Simulation summary

LiHgSBr in P3m1 by PBEsol → bulk modulus B_0 36 GPa